DFT results

amorphous HfO2 with 6.7 OH/nm², inhibitor layer of benzoic acid (bound by PhCOOH + OH* → C7H5O2* + H2O), 1.19 nm² cell
functional: optB88-vdW//r2SCAN+rVV10
remark: r2SCAN+rVV10 missed its lab check on layers' densities and losses; one patch of a glass that a learned potential made
saturation coverage, until sites run out or further molecules gain over 1.0 eV less than the first: 5.0 molecules per nm²